Relaxed structures from a DFT study of Cr on Si's site at the Si core of the Frank partial of vacancy type in SiC (P63mc)

They can include metastable forms and reference structures, such as a clean host or a free molecule. Learned potentials proposed many of the starting structures, and made any amorphous part.

The defect in the dipole's cell (C360CrSi359, charge +2, net moment 2 μB), relaxed in r2SCAN:
720
Lattice="15.9459 -19.0004 0.0069 16.0182 19.0004 0.1043 0 0 12.3107" pbc="T T T"
C 15.935 -9.075 0.032
Si 19.472 -8.433 0.048
C 21.253 -8.992 0.052
Si 24.798 -8.036 0.065
C 14.196 -6.491 0.051
C 19.481 -6.544 0.07
Si 15.981 -5.932 0.067
Si 21.234 -5.865 0.072
C 16.03 -4.06 0.102
C 21.251 -3.995 0.09
C 10.71 -3.71 0.07
Si 17.793 -3.439 0.105
Si 12.551 -3.341 0.103
C 17.872 -1.564 0.141
Si 21.333 -0.918 0.126
C 8.991 2.872 0.117
C 19.48 3.426 0.14
Si 21.233 4.003 0.123
Si 16.03 4.061 0.146
C 10.689 5.61 0.114
Si 7.116 5.752 0.065
C 16.009 5.933 0.119
C 21.271 5.855 0.1
Si 12.46 6.381 0.117
Si 17.769 6.575 0.11
C 7.127 7.658 0.064
C 12.468 8.258 0.096
C 17.768 8.466 0.089
Si 10.66 8.687 0.086
Si 15.992 9.081 0.09
C 10.663 10.569 0.067
C 12.691 -1.513 0.184
Si 10.987 -0.872 0.244
Si 16.132 -0.935 0.154
C 16.123 0.93 0.182
C 21.228 0.911 0.238
Si 14.39 1.553 0.201
Si 19.503 1.558 0.187
C 14.292 3.411 0.158
Si 10.739 3.757 0.151
C 11.047 0.916 0.29
Si 9.238 1.046 0.395
Si 6.332 0.248 1.223
C 7.999 -3.326 1.402
C 2.63 -2.901 1.448
Si 4.457 -2.31 1.421
C 4.492 -0.356 1.353
Si 0.792 0.327 1.433
C 25.23 0.49 1.377
C 16.784 -16.752 1.475
C 18.618 -14.198 1.522
C 13.23 -14.043 1.506
Si 15.029 -13.489 1.517
Si 20.404 -13.514 1.548
C 15.04 -11.572 1.545
C 9.726 -11.115 1.521
Si 13.282 -10.83 1.54
C 7.945 -8.394 1.503
Si 11.513 -8.154 1.541
C 6.165 -5.678 1.478
Si 7.971 -5.236 1.461
Si 24.18 -1.093 1.531
C 30.896 -0.305 1.549
Si 27.196 0.552 1.522
C 6.349 2.289 1.476
Si 2.662 2.882 1.472
C 20.402 -11.585 1.574
Si 18.607 -10.994 1.562
C 18.599 -9.094 1.581
C 13.264 -8.936 1.557
C 23.925 -8.741 1.602
Si 16.829 -8.458 1.577
Si 22.119 -8.3 1.596
C 16.845 -6.567 1.603
C 22.12 -6.427 1.609
C 11.52 -6.27 1.558
Si 18.61 -5.937 1.612
Si 13.34 -5.837 1.592
Si 23.867 -5.7 1.602
C 18.647 -4.062 1.639
C 13.398 -3.985 1.637
C 23.847 -3.865 1.6
Si 15.183 -3.42 1.646
Si 20.395 -3.404 1.637
Si 9.815 -3.022 1.613
Si 25.504 -2.962 1.592
C 29.112 -2.929 1.575
C 27.364 2.515 1.572
Si 29.19 3.026 1.584
Si 8.036 3.317 1.629
Si 23.869 3.745 1.592
C 8.029 5.222 1.617
C 23.93 5.609 1.603
Si 25.748 5.983 1.609
Si 9.778 6.104 1.645
Si 20.413 6.51 1.639
C 9.797 7.987 1.628
Si 7.982 8.38 1.605
C 15.123 8.426 1.633
C 20.417 8.39 1.622
Si 23.994 8.715 1.612
Si 13.33 8.946 1.63
Si 18.655 9.078 1.624
C 13.319 10.846 1.61
C 18.642 10.976 1.607
Si 11.512 11.303 1.604
Si 22.202 11.409 1.603
Si 16.859 11.634 1.606
C 11.497 13.222 1.593
C 16.843 13.557 1.587
Si 13.222 14.091 1.586
Si 18.64 14.172 1.579
Si 14.977 16.756 1.562
C 15.278 -1.554 1.692
C 20.492 -1.541 1.673
Si 13.553 -0.916 1.721
Si 18.727 -0.936 1.684
C 18.692 0.929 1.732
Si 16.953 1.565 1.721
C 11.68 3.323 1.702
C 16.892 3.44 1.688
C 22.071 3.363 1.66
Si 13.412 3.995 1.692
Si 18.635 4.062 1.678
C 13.372 5.844 1.66
C 18.639 5.934 1.653
Si 15.126 6.541 1.655
C 9.936 -1.183 1.814
C 13.57 0.926 1.751
Si 11.835 1.512 1.804
Si 22.082 1.53 1.764
C 8.765 -0.103 2.062
C 7.304 -0.572 2.576
Si 7.179 -2.526 2.896
Si 3.561 0.31 2.924
C 14.044 -16.692 3.014
Si 15.876 -16.095 3.02
Si 12.372 -13.315 3.05
Si 8.847 -7.858 3.041
C 8.834 -5.956 3.018
Si 5.313 -4.954 3.009
C 5.346 -3.004 2.969
C 1.721 -0.323 2.962
Cr 24.419 1.056 3.001
C 3.587 2.24 3.002
Si 5.399 2.916 3.026
C 15.913 -14.172 3.051
Si 17.712 -13.553 3.064
C 17.717 -11.635 3.094
C 12.376 -11.398 3.073
Si 15.941 -10.97 3.089
Si 21.264 -10.88 3.121
Si 10.633 -10.58 3.063
C 15.936 -9.075 3.109
C 21.254 -8.991 3.129
C 10.599 -8.687 3.072
Si 14.178 -8.37 3.102
Si 19.473 -8.432 3.126
Si 24.798 -8.035 3.141
C 14.196 -6.491 3.128
C 19.484 -6.542 3.148
C 24.8 -6.158 3.139
Si 15.982 -5.932 3.145
Si 10.662 -5.58 3.097
Si 26.523 -5.265 3.136
C 10.709 -3.71 3.148
Si 22.997 -3.311 3.143
C 26.494 -3.317 3.13
Si 28.171 -2.328 3.111
C 23.174 -1.382 3.133
C 28.07 -0.267 3.066
Si 29.976 0.36 3.087
C 24.675 3.002 3.12
Si 26.525 3.276 3.124
C 5.383 4.874 3.079
C 26.587 5.213 3.144
Si 7.116 5.753 3.143
Si 23.077 6.316 3.144
C 7.127 7.658 3.142
C 23.078 8.193 3.149
C 10.662 10.57 3.144
C 21.305 10.843 3.144
C 15.975 10.984 3.148
Si 14.176 11.555 3.145
Si 19.539 11.584 3.142
C 14.149 13.497 3.127
C 19.529 13.506 3.122
Si 15.932 14.189 3.123
C 15.906 16.119 3.103
Si 17.73 16.75 3.09
Si 21.237 -5.862 3.151
C 16.031 -4.06 3.179
C 21.259 -3.988 3.169
Si 17.794 -3.438 3.183
Si 12.55 -3.341 3.18
C 17.874 -1.564 3.219
Si 16.133 -0.936 3.232
Si 21.354 -0.912 3.213
C 8.991 2.872 3.194
C 14.294 3.411 3.236
C 19.489 3.426 3.221
Si 10.739 3.757 3.229
Si 21.243 3.993 3.212
Si 16.032 4.061 3.224
C 10.689 5.61 3.192
C 21.276 5.847 3.179
C 16.01 5.932 3.197
Si 12.46 6.382 3.194
Si 17.769 6.575 3.189
C 12.468 8.259 3.173
C 17.768 8.465 3.167
Si 10.66 8.687 3.164
Si 21.323 8.952 3.156
Si 15.992 9.081 3.168
C 12.69 -1.513 3.262
Si 10.986 -0.872 3.322
C 16.127 0.93 3.262
C 21.3 0.923 3.322
Si 14.392 1.553 3.28
Si 19.536 1.564 3.27
C 11.046 0.916 3.368
Si 9.238 1.046 3.473
Si 6.332 0.248 4.3
C 4.492 -0.356 4.431
Si 7.97 -5.236 4.538
C 7.999 -3.326 4.48
C 2.63 -2.9 4.526
Si 4.457 -2.31 4.498
Si 0.794 0.327 4.511
C 16.785 -16.751 4.553
C 18.618 -14.198 4.599
C 13.232 -14.043 4.584
Si 15.031 -13.488 4.594
Si 20.404 -13.513 4.625
C 15.04 -11.572 4.622
C 9.728 -11.112 4.599
Si 18.607 -10.994 4.64
Si 13.282 -10.83 4.615
C 13.264 -8.936 4.633
C 7.945 -8.393 4.58
Si 11.513 -8.154 4.617
C 11.52 -6.27 4.635
C 6.165 -5.678 4.555
C 30.901 -0.304 4.628
C 25.361 0.386 4.591
Si 27.252 0.527 4.607
C 6.349 2.289 4.554
Si 2.663 2.883 4.55
Si 14.979 16.756 4.641
C 20.402 -11.585 4.651
C 18.599 -9.094 4.658
C 23.925 -8.741 4.679
Si 16.83 -8.457 4.655
Si 22.119 -8.301 4.673
C 16.845 -6.567 4.68
C 22.12 -6.429 4.687
Si 18.61 -5.936 4.69
Si 13.34 -5.837 4.669
Si 23.867 -5.705 4.68
C 18.649 -4.061 4.715
C 13.398 -3.985 4.714
C 23.85 -3.872 4.68
Si 15.183 -3.421 4.724
Si 20.397 -3.402 4.716
Si 9.815 -3.023 4.69
Si 25.514 -2.985 4.677
C 29.115 -2.93 4.654
C 20.498 -1.538 4.749
Si 24.223 -1.11 4.683
C 27.375 2.508 4.658
Si 29.195 3.027 4.664
Si 8.035 3.317 4.707
Si 23.871 3.776 4.662
C 8.029 5.222 4.694
C 23.932 5.626 4.674
C 13.371 5.845 4.737
C 18.641 5.933 4.73
Si 25.751 5.988 4.684
Si 9.778 6.104 4.722
Si 15.126 6.541 4.732
Si 20.415 6.508 4.718
C 9.797 7.987 4.705
Si 7.982 8.38 4.683
C 15.123 8.426 4.71
C 20.418 8.389 4.698
Si 23.994 8.716 4.688
Si 13.33 8.946 4.708
Si 18.655 9.078 4.702
C 13.319 10.847 4.687
C 18.642 10.976 4.685
Si 11.512 11.303 4.681
Si 22.202 11.41 4.681
Si 16.859 11.634 4.683
C 11.496 13.224 4.669
C 16.843 13.557 4.665
Si 13.223 14.091 4.664
Si 18.64 14.172 4.657
C 15.277 -1.555 4.769
Si 13.553 -0.916 4.798
Si 18.733 -0.937 4.76
C 13.57 0.926 4.828
C 18.712 0.929 4.806
Si 16.965 1.565 4.796
C 11.68 3.323 4.779
C 16.896 3.439 4.765
C 22.085 3.358 4.759
Si 13.413 3.995 4.77
Si 18.64 4.06 4.76
C 9.936 -1.183 4.892
Si 11.835 1.512 4.881
Si 22.172 1.522 4.895
C 8.764 -0.104 5.139
C 7.304 -0.572 5.654
C 5.346 -3.004 6.047
Si 7.179 -2.526 5.973
C 1.721 -0.323 6.041
Si 3.561 0.31 6.002
Si 24.549 1.258 5.999
C 14.047 -16.692 6.093
Si 15.877 -16.094 6.098
C 15.914 -14.172 6.128
Si 17.712 -13.553 6.142
Si 12.382 -13.302 6.128
Si 10.636 -10.576 6.14
C 10.6 -8.684 6.149
Si 8.847 -7.857 6.118
C 8.834 -5.956 6.096
Si 5.313 -4.953 6.087
C 3.587 2.24 6.08
Si 5.399 2.916 6.103
C 17.717 -11.635 6.171
C 12.381 -11.39 6.151
Si 15.941 -10.97 6.166
Si 21.264 -10.881 6.199
C 15.935 -9.074 6.186
C 21.253 -8.992 6.206
Si 14.177 -8.37 6.179
Si 19.473 -8.433 6.204
Si 24.798 -8.037 6.219
C 14.196 -6.491 6.205
C 19.482 -6.544 6.225
C 24.8 -6.161 6.217
Si 15.982 -5.932 6.222
Si 21.235 -5.865 6.229
Si 10.662 -5.58 6.174
Si 26.524 -5.267 6.217
C 21.255 -3.995 6.247
C 10.709 -3.71 6.225
Si 22.99 -3.317 6.225
C 26.498 -3.326 6.213
Si 28.175 -2.33 6.193
C 23.154 -1.416 6.214
C 28.096 -0.272 6.157
Si 29.982 0.358 6.173
C 24.695 3.077 6.192
Si 26.554 3.32 6.204
C 5.383 4.874 6.156
C 26.599 5.237 6.221
Si 7.116 5.752 6.22
Si 23.075 6.324 6.221
C 7.128 7.658 6.219
C 23.077 8.198 6.225
C 17.768 8.465 6.244
Si 10.66 8.687 6.242
Si 21.322 8.954 6.233
Si 15.992 9.081 6.245
C 10.663 10.57 6.222
C 21.304 10.844 6.222
C 15.975 10.984 6.226
Si 14.176 11.555 6.223
Si 19.539 11.585 6.22
C 14.149 13.497 6.206
C 19.529 13.507 6.2
Si 15.932 14.189 6.201
C 15.907 16.119 6.182
Si 17.73 16.751 6.168
C 16.031 -4.06 6.256
Si 17.794 -3.438 6.26
Si 12.55 -3.341 6.258
C 17.875 -1.564 6.294
C 12.69 -1.513 6.339
Si 16.134 -0.936 6.308
Si 21.358 -0.913 6.299
C 16.131 0.93 6.335
C 8.99 2.872 6.272
C 14.294 3.411 6.312
C 19.492 3.424 6.302
Si 10.738 3.757 6.306
Si 21.246 3.994 6.296
Si 16.033 4.06 6.301
C 10.689 5.61 6.269
C 21.276 5.85 6.259
C 16.01 5.932 6.274
Si 12.46 6.381 6.272
Si 17.77 6.574 6.266
C 12.468 8.258 6.251
Si 10.986 -0.872 6.399
C 11.046 0.916 6.445
C 21.308 0.919 6.418
Si 14.394 1.553 6.354
Si 19.553 1.557 6.355
Si 9.237 1.046 6.55
Si 6.332 0.248 7.378
C 4.492 -0.356 7.509
C 16.785 -16.751 7.631
C 6.165 -5.677 7.633
Si 7.971 -5.235 7.616
C 7.999 -3.326 7.557
C 2.63 -2.9 7.604
Si 4.457 -2.31 7.576
Si 0.794 0.326 7.592
C 25.278 0.449 7.575
C 6.349 2.289 7.632
Si 2.663 2.883 7.628
C 18.618 -14.198 7.677
C 13.234 -14.04 7.662
Si 15.032 -13.487 7.672
Si 20.404 -13.514 7.703
C 15.041 -11.571 7.699
C 20.402 -11.586 7.729
C 9.73 -11.103 7.677
Si 18.607 -10.994 7.717
Si 13.285 -10.826 7.694
C 18.598 -9.095 7.736
C 13.265 -8.933 7.711
Si 16.829 -8.458 7.732
C 7.945 -8.391 7.657
Si 11.514 -8.153 7.695
C 11.52 -6.269 7.713
Si 13.34 -5.837 7.746
C 29.115 -2.932 7.735
Si 24.231 -1.106 7.727
C 30.904 -0.305 7.711
Si 27.209 0.528 7.67
C 27.37 2.517 7.733
Si 29.194 3.027 7.741
Si 23.875 3.802 7.748
C 11.497 13.22 7.749
C 16.842 13.557 7.743
Si 13.222 14.09 7.743
Si 18.64 14.172 7.735
Si 14.979 16.755 7.721
C 23.925 -8.742 7.757
Si 22.118 -8.304 7.751
C 16.844 -6.568 7.758
C 22.118 -6.434 7.765
Si 18.609 -5.938 7.767
Si 23.865 -5.711 7.759
C 18.646 -4.063 7.793
C 13.398 -3.985 7.792
C 23.846 -3.888 7.759
Si 15.183 -3.421 7.801
Si 20.394 -3.404 7.793
Si 9.815 -3.023 7.768
Si 25.5 -2.977 7.757
C 15.277 -1.555 7.844
C 20.489 -1.541 7.827
Si 18.729 -0.937 7.837
Si 8.035 3.317 7.784
C 16.894 3.44 7.842
C 22.09 3.36 7.837
Si 13.412 3.995 7.846
Si 18.638 4.06 7.836
C 8.029 5.221 7.772
C 23.933 5.643 7.75
C 13.371 5.844 7.814
C 18.64 5.933 7.807
Si 25.754 6.001 7.764
Si 9.778 6.104 7.8
Si 15.126 6.541 7.809
Si 20.413 6.511 7.795
C 9.797 7.986 7.783
Si 7.982 8.379 7.761
C 15.123 8.426 7.788
C 20.417 8.391 7.776
Si 23.994 8.719 7.766
Si 13.33 8.946 7.786
Si 18.655 9.079 7.779
C 13.32 10.846 7.765
C 18.642 10.977 7.762
Si 11.512 11.302 7.759
Si 22.202 11.411 7.758
Si 16.859 11.635 7.761
Si 13.553 -0.916 7.874
C 13.569 0.926 7.902
C 18.703 0.928 7.881
Si 16.962 1.565 7.871
C 11.679 3.323 7.856
C 9.936 -1.183 7.97
Si 11.835 1.511 7.957
Si 22.172 1.518 8.016
C 8.765 -0.104 8.217
C 7.305 -0.572 8.732
Si 24.475 1.28 9.032
C 5.346 -3.004 9.124
Si 7.179 -2.526 9.051
C 1.721 -0.323 9.12
Si 3.561 0.31 9.081
C 14.043 -16.692 9.171
Si 15.875 -16.095 9.176
C 15.914 -14.172 9.206
Si 17.712 -13.553 9.22
Si 12.383 -13.299 9.205
C 17.717 -11.636 9.249
C 12.383 -11.387 9.229
Si 15.941 -10.97 9.244
Si 10.637 -10.573 9.219
C 10.6 -8.682 9.228
Si 8.847 -7.857 9.197
C 8.834 -5.956 9.174
Si 5.313 -4.953 9.165
C 28.067 -0.271 9.225
Si 29.968 0.358 9.246
C 3.587 2.24 9.158
Si 5.399 2.916 9.181
C 5.383 4.874 9.234
Si 17.73 16.75 9.247
Si 21.264 -10.882 9.277
C 15.935 -9.075 9.264
C 21.253 -8.994 9.285
Si 14.177 -8.369 9.257
Si 19.472 -8.434 9.281
Si 24.799 -8.038 9.298
C 14.195 -6.49 9.283
C 19.48 -6.545 9.303
C 24.801 -6.165 9.297
Si 15.981 -5.933 9.3
Si 21.234 -5.866 9.306
Si 10.662 -5.58 9.252
Si 26.523 -5.266 9.295
C 16.03 -4.06 9.334
C 21.251 -3.998 9.324
C 10.71 -3.71 9.303
Si 17.792 -3.439 9.337
Si 12.551 -3.341 9.335
Si 22.987 -3.317 9.296
C 26.495 -3.334 9.291
Si 28.164 -2.332 9.269
C 23.149 -1.419 9.277
C 8.991 2.872 9.35
C 24.697 3.095 9.265
Si 26.546 3.325 9.28
C 26.601 5.244 9.298
C 10.689 5.61 9.347
Si 7.116 5.752 9.298
C 21.274 5.853 9.335
Si 23.073 6.33 9.299
Si 12.46 6.381 9.349
Si 17.769 6.575 9.343
C 7.128 7.658 9.297
C 23.076 8.202 9.304
C 12.469 8.258 9.329
C 17.768 8.466 9.322
Si 10.661 8.686 9.32
Si 21.321 8.956 9.311
Si 15.992 9.081 9.323
C 10.664 10.568 9.3
C 21.304 10.846 9.299
C 15.975 10.984 9.304
Si 14.176 11.555 9.301
Si 19.538 11.585 9.298
C 14.149 13.497 9.284
C 19.529 13.507 9.277
Si 15.931 14.189 9.279
C 15.906 16.119 9.261
C 17.869 -1.565 9.37
C 12.691 -1.513 9.416
Si 16.13 -0.935 9.384
Si 21.351 -0.914 9.372
C 16.124 0.93 9.409
Si 14.39 1.553 9.43
Si 19.53 1.555 9.433
C 14.292 3.411 9.389
C 19.488 3.424 9.378
Si 10.739 3.757 9.384
Si 21.242 3.996 9.368
Si 16.03 4.061 9.377
C 16.009 5.933 9.351
Si 10.987 -0.872 9.477
C 11.047 0.916 9.522
C 21.265 0.915 9.503
Si 9.238 1.046 9.628
Si 6.332 0.248 10.456
C 7.999 -3.326 10.635
C 4.492 -0.356 10.587
C 25.251 0.46 10.615
C 16.783 -16.752 10.709
C 13.232 -14.04 10.739
Si 15.031 -13.488 10.75
C 7.944 -8.392 10.736
C 6.165 -5.678 10.711
Si 7.971 -5.235 10.694
C 2.63 -2.901 10.682
Si 4.457 -2.31 10.654
Si 0.79 0.327 10.668
Si 27.183 0.533 10.738
C 6.349 2.289 10.709
Si 2.662 2.882 10.706
C 18.617 -14.198 10.755
Si 20.404 -13.514 10.781
C 15.041 -11.571 10.777
C 20.402 -11.586 10.807
C 9.73 -11.104 10.754
Si 18.606 -10.995 10.795
Si 13.285 -10.826 10.772
C 18.598 -9.095 10.814
C 13.265 -8.933 10.79
C 23.925 -8.742 10.835
Si 16.829 -8.458 10.81
Si 22.118 -8.303 10.829
Si 11.513 -8.153 10.774
C 16.843 -6.568 10.836
C 22.118 -6.434 10.842
C 11.52 -6.269 10.792
Si 18.608 -5.939 10.844
Si 13.34 -5.837 10.825
Si 23.864 -5.709 10.835
C 23.842 -3.887 10.835
Si 9.815 -3.022 10.846
Si 25.496 -2.974 10.829
C 29.111 -2.93 10.811
Si 24.223 -1.102 10.781
C 30.893 -0.305 10.786
C 27.365 2.517 10.808
Si 29.188 3.026 10.817
Si 23.872 3.804 10.818
C 8.029 5.221 10.85
C 23.931 5.644 10.829
Si 25.754 6 10.841
Si 7.982 8.379 10.839
Si 23.994 8.717 10.846
C 13.32 10.846 10.843
C 18.642 10.977 10.84
Si 11.512 11.302 10.838
Si 22.202 11.41 10.836
Si 16.859 11.634 10.839
C 11.496 13.221 10.828
C 16.843 13.557 10.82
Si 13.22 14.091 10.821
Si 18.64 14.172 10.813
Si 14.975 16.756 10.797
C 18.643 -4.064 10.87
C 13.398 -3.985 10.87
Si 15.183 -3.42 10.879
Si 20.39 -3.407 10.867
C 15.278 -1.554 10.924
C 20.478 -1.547 10.899
Si 18.72 -0.938 10.911
Si 16.947 1.565 10.948
Si 8.036 3.317 10.862
C 11.679 3.323 10.935
C 16.889 3.441 10.919
C 22.084 3.365 10.909
Si 13.412 3.995 10.925
Si 18.632 4.062 10.91
C 13.371 5.844 10.893
C 18.638 5.935 10.884
Si 9.778 6.104 10.878
Si 15.126 6.541 10.887
Si 20.412 6.514 10.87
C 9.797 7.986 10.861
C 15.123 8.426 10.866
C 20.417 8.393 10.853
Si 13.33 8.946 10.863
Si 18.655 9.079 10.857
C 9.937 -1.183 11.047
Si 13.553 -0.916 10.953
C 13.57 0.926 10.982
C 18.679 0.927 10.956
Si 11.835 1.512 11.036
Si 22.143 1.522 11.071
C 8.766 -0.104 11.295
C 7.305 -0.572 11.809
Si 7.179 -2.526 12.129
Si 24.439 1.281 12.076
C 14.041 -16.692 12.247
Si 5.313 -4.954 12.242
C 5.347 -3.004 12.202
C 1.72 -0.324 12.195
Si 3.561 0.31 12.157
C 3.587 2.24 12.235
Si 15.874 -16.095 12.253
C 15.912 -14.173 12.284
Si 17.711 -13.553 12.298
Si 12.38 -13.302 12.282
C 17.717 -11.636 12.328
C 12.381 -11.39 12.306
Si 15.941 -10.97 12.322
Si 10.635 -10.578 12.298
C 10.599 -8.685 12.307
Si 14.177 -8.37 12.336
Si 8.847 -7.858 12.275
C 8.834 -5.956 12.252
Si 10.662 -5.58 12.33
Si 28.161 -2.328 12.345
C 23.132 -1.411 12.34
C 28.044 -0.268 12.303
Si 29.963 0.36 12.323
Si 5.399 2.916 12.259
C 24.694 3.086 12.334
C 5.383 4.874 12.312
C 15.906 16.119 12.337
Si 17.73 16.75 12.323
Si 21.264 -10.881 12.355
C 24.799 -6.161 12.375
Si 26.521 -5.265 12.372
Si 22.983 -3.313 12.366
C 26.491 -3.326 12.367
Si 26.541 3.32 12.352
C 26.599 5.237 12.375
Si 23.075 6.317 12.382
C 23.078 8.194 12.384
Si 21.322 8.952 12.39
C 21.305 10.843 12.378
C 15.975 10.984 12.381
Si 14.176 11.555 12.378
Si 19.539 11.584 12.375
C 14.149 13.497 12.361
C 19.53 13.506 12.355
Si 15.931 14.188 12.356
